Computed values

## tetragonal Ga2Pd2Sm (space group No. 139)
DFT (r2SCAN) results
shear elastic modulus: 24 GPa
Young's modulus (Y): 67 GPa

## tetragonal SnMgK2Te4 (space group No. 121)
a calculation of effective masses (r2SCAN on HSE06's structure, without spin-orbit coupling) results
splitting between the top two valence bands at the VBM: 0.36 eV

## orthorhombic ZnBa2Sb2 (space group No. 72), temperature: 600, bands: hse06, doping: 19
Boltzmann transport in two models of scattering (r2SCAN's bands fitted to HSE06's, with spin-orbit coupling) results
two-signed Seebeck coefficient at 600 K: 0.0 uV/K

## triclinic W4Cu2Li3O16 (space group No. 1)
r2SCAN+U results
volume per atom: 11 Å³/atom